Calculated properties

Compound  Symmetry  System  observed  Method  Result
monoclinic Re3Al2Si4  C2  -  -  DFT (r2SCAN)  density ρ 10.07 g/cm3; average distance from each atom to its closest neighbor 2.527 Å; a-axis lattice constant 4.549 Å; unit-cell parameter b 7.914 Å; lattice parameter c 6.649 Å; conventional unit-cell parameter β 92.47 deg
CdPbF6  R-3  -  -  DFT (r2SCAN)  density ρ 5.767 g/cm3; average distance from each atom to its closest neighbor 2.095 Å; a-axis lattice constant 5.311 Å; lattice parameter c 15.33 Å; avg. NN distance at the Cd site (6 neighbors) 2.222 Å
monoclinic PbHg2MgTe2S2  C2  -  -  DFT (PBEsol)  density ρ 6.494 g/cm3; average distance from each atom to its closest neighbor 2.619 Å; a-axis lattice constant 8.591 Å; unit-cell parameter b 11.59 Å; lattice parameter c 6.443 Å; conventional unit-cell parameter β 130.6 deg
orthorhombic Pt2CdZn  Pmmm  -  -  DFT (r2SCAN)  density ρ 15.06 g/cm3; average distance from each atom to its closest neighbor 2.724 Å; a-axis lattice constant 2.919 Å; unit-cell parameter b 3.586 Å; lattice parameter c 5.982 Å; avg. NN distance at the Cd site (12 neighbors) 2.863 Å
zinc-blende BeS  F-43m  -1.5% biaxial strain in the (110) plane  unstrained BeS (cubic, F-43m): density 2.36 g/cm³ (298 K)  DFT (r2SCAN)  density ρ 2.413 g/cm3; average distance from each atom to its closest neighbor 2.085 Å; shortest bond length from S to its first coordination sphere 2.085 Å; longest S bond length in the first coordination shell 2.103 Å; strain perpendicular to the (110) plane 0.734 %
tetragonal GaB2As2Sb  I-4m2  -  -  DFT (PBEsol)  density ρ 5.606 g/cm3; average distance from each atom to its closest neighbor 2.213 Å; a-axis lattice constant 3.675 Å; lattice parameter c 15.92 Å; avg. NN distance at the B site (4 neighbors) 2.210 Å
orthorhombic BaSe3  Cmcm  -  BaSe3 (BaS3 type, P-421m): density 5.52 g/cm³ (X-ray powder diffraction)  DFT (r2SCAN)  density ρ 4.529 g/cm3; average distance from each atom to its closest neighbor 2.596 Å; a-axis lattice constant 8.451 Å; unit-cell parameter b 10.81 Å; lattice parameter c 6.010 Å; minimum Ba–neighbor distance d_min 3.289 Å
hexagonal Nb4SnC2P  P-6m2  -  -  DFT (r2SCAN)  density ρ 7.649 g/cm3; average distance from each atom to its closest neighbor 2.350 Å; a-axis lattice constant 3.282 Å; lattice parameter c 12.69 Å; avg. NN distance at the Sn site (6 neighbors) 2.996 Å
rhombohedral Zr2InN  R-3m  -  Zr2InN (hexagonal, P63/mmc): density 7.53 g/cm³ (X-ray density)  DFT (r2SCAN)  density ρ 7.388 g/cm3; average distance from each atom to its closest neighbor 2.488 Å; a-axis lattice constant 3.283 Å; lattice parameter c 22.48 Å; avg. NN distance at the In site (12 neighbors) 3.206 Å
hexagonal Sc3GaN  P63/mmc  -  -  DFT (r2SCAN)  density ρ 4.223 g/cm3; average distance from each atom to its closest neighbor 2.349 Å; a-axis lattice constant 6.127 Å; lattice parameter c 5.288 Å; avg. NN distance at the N site (6 neighbors) 2.171 Å
orthorhombic CaIrAu  Imma  -  -  DFT (r2SCAN)  density ρ 12.34 g/cm3; average distance from each atom to its closest neighbor 2.839 Å; a-axis lattice constant 5.314 Å; unit-cell parameter b 5.613 Å; lattice parameter c 7.747 Å; avg. NN distance at the Au site (12 neighbors) 2.974 Å
rhombohedral Li2CaMgBr6  R3  -  -  DFT (r2SCAN)  density ρ 3.546 g/cm3; average distance from each atom to its closest neighbor 2.685 Å; a-axis lattice constant 6.894 Å; lattice parameter c 19.04 Å; avg. distance from Br to its 4 NNs 2.781 Å
hexagonal K2BrCl  P-6m2  -  -  DFT (r2SCAN)  density ρ 1.919 g/cm3; average distance from each atom to its closest neighbor 3.171 Å; avg. distance from Cl to its 5 NNs 3.185 Å; avg. distance from Br to its 5 NNs 3.185 Å
orthorhombic BaSrAg2Ge6  Amm2  -  -  DFT (r2SCAN)  density ρ 6.471 g/cm3; average distance from each atom to its closest neighbor 2.793 Å; lattice parameter c 10.49 Å; avg. distance from Sr to its 18 NNs 3.556 Å; avg. distance from Ba to its 18 NNs 3.564 Å
cubic KNaTa2O6  Fm-3m  -4.5% biaxial strain in the (001) plane  -  hybrid DFT (HSE06)  density ρ 7.463 g/cm3; average distance from each atom to its closest neighbor 2.075 Å; shortest bond length from Ta to its first coordination sphere 1.893 Å; longest Ta bond length in the first coordination shell 2.017 Å; strain perpendicular to the (001) plane 1.752 %
tetragonal TiMo5Ir2  P-4m2  -  -  DFT (r2SCAN)  density ρ 12.36 g/cm3; average distance from each atom to its closest neighbor 2.535 Å; a-axis lattice constant 4.980 Å; lattice parameter c 4.940 Å; avg. NN distance at the Ti site (14 neighbors) 2.882 Å
monoclinic SnPb4SeTe4  C2/m  -  -  DFT (r2SCAN)  density ρ 7.682 g/cm3; average distance from each atom to its closest neighbor 3.154 Å; a-axis lattice constant 15.08 Å; unit-cell parameter b 4.547 Å; lattice parameter c 11.13 Å; conventional unit-cell parameter β 119.5 deg
HfTiRuN3  I4mm  -  -  DFT (r2SCAN)  density ρ 9.754 g/cm3; average distance from each atom to its closest neighbor 2.069 Å; a-axis lattice constant 3.108 Å; lattice parameter c 13.02 Å; avg. NN distance at the Ru site (6 neighbors) 2.196 Å
CsAuO2  Cmcm  -  -  DFT (r2SCAN)  density ρ 6.088 g/cm3; average distance from each atom to its closest neighbor 2.249 Å; a-axis lattice constant 5.175 Å; unit-cell parameter b 12.60 Å; lattice parameter c 6.054 Å; avg. distance from Cs to its 6 NNs 3.115 Å
tetragonal PdGa2  I4/mcm  -  -  DFT (r2SCAN)  density ρ 8.322 g/cm3; average distance from each atom to its closest neighbor 2.636 Å; a-axis lattice constant 5.958 Å; lattice parameter c 5.528 Å; avg. NN distance at the Ga site (15 neighbors) 3.041 Å
triclinic RbTlIn2Se2  P-1  -  -  DFT (PBEsol)  density ρ 6.201 g/cm3; average distance from each atom to its closest neighbor 2.880 Å; a-axis lattice constant 6.634 Å; unit-cell parameter b 6.708 Å; lattice parameter c 9.323 Å; avg. distance from Rb to its 14 NNs 3.725 Å
monoclinic Ti3GeTe8  P2  -  -  DFT (r2SCAN)  density ρ 6.073 g/cm3; average distance from each atom to its closest neighbor 2.729 Å; a-axis lattice constant 6.057 Å; unit-cell parameter b 8.010 Å; lattice parameter c 6.971 Å; conventional unit-cell parameter β 90.07 deg
ScNiGe  P63mc  -  -  DFT (r2SCAN)  density ρ 6.284 g/cm3; average distance from each atom to its closest neighbor 2.502 Å; a-axis lattice constant 4.095 Å; lattice parameter c 6.415 Å; avg. NN distance at the Ge site (10 neighbors) 2.713 Å
hexagonal LaPtZn  P-6m2  -  -  DFT (r2SCAN)  density ρ 9.834 g/cm3; average distance from each atom to its closest neighbor 2.782 Å; a-axis lattice constant 4.425 Å; lattice parameter c 3.976 Å; avg. NN distance at the Pt site (3 neighbors) 2.555 Å
Sr2PdAl3  P-6m2  -  -  DFT (PBEsol)  density ρ 3.913 g/cm3; average distance from each atom to its closest neighbor 2.823 Å; a-axis lattice constant 4.417 Å; lattice parameter c 9.108 Å; avg. distance from Al to its 3 NNs 2.550 Å
tetragonal PtNiAl2  P4/mmm  -  -  DFT (r2SCAN)  density ρ 9.773 g/cm3; average distance from each atom to its closest neighbor 2.537 Å; a-axis lattice constant 2.959 Å; lattice parameter c 5.974 Å; minimum Pt–neighbor distance d_min 2.642 Å
Ca2PtBi3  R32  -  -  DFT (PBEsol)  density ρ 8.830 g/cm3; average distance from each atom to its closest neighbor 3.007 Å; a-axis lattice constant 7.735 Å; lattice parameter c 19.65 Å; avg. distance from Ca to its 6 NNs 3.258 Å; avg. distance from Pt to its 6 NNs 3.015 Å
trigonal CaEr2S3  P-3m1  -  -  DFT (PBEsol)  density ρ 6.179 g/cm3; average distance from each atom to its closest neighbor 2.755 Å; a-axis lattice constant 3.899 Å; lattice parameter c 9.611 Å; avg. NN distance at the Er site (6 neighbors) 2.749 Å
tetragonal Hf2TaIn  P4/mmm  -  -  DFT (r2SCAN)  density ρ 13.00 g/cm3; average distance from each atom to its closest neighbor 2.971 Å; a-axis lattice constant 3.508 Å; lattice parameter c 6.773 Å; avg. NN distance at the Ta site (8 neighbors) 2.937 Å
tetragonal NaCa2SbO  P4/mmm  -  -  DFT (r2SCAN)  density ρ 3.761 g/cm3; average distance from each atom to its closest neighbor 2.553 Å; a-axis lattice constant 4.783 Å; lattice parameter c 4.648 Å; avg. NN distance at the Sb site (12 neighbors) 3.351 Å
triclinic Ga2TeSH2  P1  -  -  r2SCAN+D3(BJ)  density ρ 3.910 g/cm3; average distance from each atom to its closest neighbor 1.859 Å; a-axis lattice constant 3.840 Å; unit-cell parameter b 6.583 Å; lattice parameter c 10.77 Å; avg. distance from S to its 3 NNs 2.365 Å
rhombohedral HgMg3S3Se  R3m  -  -  hybrid DFT (HSE06)  density ρ 3.821 g/cm3; average distance from each atom to its closest neighbor 2.473 Å; a-axis lattice constant 4.108 Å; lattice parameter c 40.02 Å; avg. NN distance at the Mg site (4 neighbors) 2.492 Å